Calculated properties

1. orthorhombic CsAuCdSe2 in Cmme: PET-OMAD-S (machine-learned potential) formation energy per atom -0.68 eV atom⁻¹
2. monoclinic ordered HfSnSe2.5S1.5 in Cm: HSE06+D3(BJ) formation energy per atom -1.09 eV atom⁻¹